First-principles data

Compound  Symmetry  Method  Incompressibility [GPa]
C3 Si5  P-43m  DFT (LDA)  172
Al4 As2 P1 Sb1  Pm  DFT-PBEsol  70
C3 Si8 Sn1  Cm  DFT-PBEsol  127
Br2 Cl3 K5  C2/m  DFT-PBE  15
Mg2SnSiN4  Pc  DFT-PBEsol  148
NiPtAl14  Cmmm  EAM (force field)  76
Ba2 Bi1 Sb1 Sr2  Imm2  SevenNet-0 (machine-learned potential)  22
Ag3 Al1  Pm-3m  MACE-MPA-0 (machine-learned potential)  82
Ge1 Si3 Sn2  Imm2  DFT-PBEsol  67
As2 O1 Ti2  Cmcm  MACE-MPA-0 (machine-learned potential)  37
Cl4 Cs3 K1  Pm-3m  PET-MAD-S 1.6 (machine-learned potential)  15
B4 Co1 Fe3  Pm  PET-OMat-S (machine-learned potential)  263
As3 Ga4 Sb1  P-43m  DFT-PBEsol  63
Al1 As1 Ga1 P1  I2_12_12_1  DFT-PBE  72
Ga1 In1 N3 Sc1  P3m1  DFT-PBEsol  204
Ce7 La1  Fm-3m  PET-OMat-S (machine-learned potential)  34
Al1 Ga1 S3  R3c  DFT-PBEsol  101
AlInGa4P4As2  Cm  DFT-PBEsol  76
Mo1 S6 Se2 W3  Cm  MACE-MPA-0+D3(BJ) (machine-learned potential)  66
C4 Ge1 Si3 Sn2  P3m1  SevenNet-0 (machine-learned potential)  103
Ge2 Se1 Sn1 Te2  Cm  PET-OMat-S (machine-learned potential)  29
ScGaAl2O6  R3  DFT (LDA)  230
W3Si4Ge2  Fmm2  SevenNet-l3i5 (machine-learned potential)  221
Al4 Cu1 Rh1  I422  PET-MAD-S 1.6 (machine-learned potential)  112